| formula | space group | method | result |
|---|---|---|---|
| AcZn3N3 | P63/m | r2SCAN shifted to the HSE06 gap | calculated onset above band gap 0.05 eV; onset of direct absorption at 10 per μm 3.40 eV; direct absorption at 589 nm 2.0 per μm; efficiency of an ideal solar cell 0.5 μm thick by direct absorption 26.7 % |
| SnTe4Y2 | C2/m, #12 | r2SCAN+rVV10 shifted to the HSE06 gap | calculated onset above band gap 0.59 eV; onset of direct absorption at 10 per μm 2.02 eV; direct absorption at 589 nm 19 per μm; efficiency of an ideal solar cell 0.5 μm thick by direct absorption 15.9 % |
| CsAgYBr6 | C2 | r2SCAN+rVV10 shifted to the HSE06 gap | calculated onset above band gap 0.09 eV; onset of direct absorption at 10 per μm 1.30 eV; efficiency of an ideal solar cell 0.5 μm thick by direct absorption 19.9 % |
| Cl4I2K2Te | I4/m, #87 | r2SCAN+rVV10 shifted to the HSE06 gap | calculated onset above band gap 0.40 eV; onset of direct absorption at 10 per μm 2.87 eV; direct absorption at 589 nm 0.00 per μm; efficiency of an ideal solar cell 0.5 μm thick by direct absorption 5.4 % |